Simulation summary

Compound, Space group, Case, Functional, Result
rhombohedral LaOF, R-3m, V on La's site, r²SCAN with HSE06 band edges, ε(2+/+) − Ev 2.89 eV; Ec − ε(2+/+) 2.96 eV; ε(+/0) − Ev 3.40 eV; donor ionization energy (+/0) 2.45 eV
Ca3Cu2Zn2As4, P-3m1, vanadium substituting for zinc, HSE, acceptor ionization energy (0/-) 0.51 eV; Ec − ε(0/-) 0.16 eV